Within r2SCAN, Li4Sc3InTe8 (space group C2/m) is found to have a mixing enthalpy with respect to Pnnm LiScTe$_2$ and Pnnm LiInTe$_2$ of 7.663 meV per atom.
Within mBEEF, In$_{\mathrm{Si}}$ in triiron silicide (Fe$_3$Si) (space group Fm$\bar{3}$m) (25% In) (remark: doubtful: the cells may be in different spin or electronic states, so their differences needn't come from the stated change) is found to have a total spin magnetic moment of the cell of 26.12 μB and a largest atomic spin magnetic moment of 2.577 μB.
Cr substituting for Mo in W2MoTe6 (space group P-6m2) (1 in 4) was studied in r2SCAN+rVV10, where its substitutional energy equals 1.1 eV.
Within BEEF-vdW, Ti$_3$Sn (space group Pm$\bar{3}$m) is found to have an average DOS within approximately ±0.4 eV of the Fermi level of 1.529 states/eV per atom.
Within HSE06, an Al$_2$NP(11$\bar{2}$0) slab (space group R3m) (5.2 Å film) is found to have an ionization potential (IP) of 5.7 eV.
Within HSE06, a MgS$_2$(110) slab (space group Pa$\bar{3}$) (8.6 Å film) is found to have an ionization potential (IP) of 6.0 eV.
Neutral Te$_{\mathrm{W}}$ in Ti$_2$WMoTe$_8$ (space group P$\bar{6}$m2) (48-atom cell) was studied in r2SCAN+rVV10, where its average displacement of first-nearest-neighbor atoms away from the defect site equals 0.236 Å and its maximum atomic displacement in the host lattice equals 0.339 Å.
GaAl$_6$P$_3$As$_4$ (space group C2/m) was studied in r2SCAN, where its average DOS within approximately ±0.4 eV of the Fermi level equals 0.339 states/eV per atom.
Within PBEsol, the (110) surface of ZnSnBi2 (space group I-42d) (9.1 Å film) is found to have a calculated band-gap energy of 0.0 eV.
Within r2SCAN0, Al$_8$PAs$_3$Sb$_4$ (space group Pm) is found to have a calculated largest E$_g$ near the Fermi energy of 2.147 eV and a calculated ε(lowest unoccupied) − ε(highest occupied) of 2.147 eV.
CdTiTeO$_6$ (space group P312) was studied in r2SCAN (remark: doubtful), where its hole conductivity effective mass (directional harmonic mean) equals 2.078 m_0.
Within r2SCAN+D3(BJ)-ATM, Cs$_{\mathrm{Ba}}$ in BaCuSi (space group P2$_1$3) (1 in 8) is found to have an average DOS within approximately ±0.4 eV of the Fermi level of 0.522 states/eV per atom.
A neutral O vacancy in Ba4NiO6 (space group R-3c) (44-atom cell) was studied in PBEsol, where its total spin magnetic moment of the cell equals 2 μB and its largest atomic spin magnetic moment equals 0.605 μB.
Sb$_{\mathrm{Se}}$ in Cd$_3$S$_2$Se (space group Fdd2) (1 in 4) was studied in SevenNet-0 (machine-learned potential), where its substitutional energy equals 1.5 eV.
Within HSE06, a Mn$_2$ZnC(11$\bar{2}$0) slab (space group R$\bar{3}$m) (7.0 Å film) is found to have a calculated band-gap energy of 0.0 eV.
Within GW (G0W0@r2SCAN), Bi$_{\mathrm{Sb}}$ (next to 6 Se) in Sb$_2$Se$_2$Te (space group R3m) (1 in 14) is found to have a calculated largest E$_g$ near the Fermi energy of 0.595 eV and a calculated ε(lowest unoccupied) − ε(highest occupied) of 0.595 eV.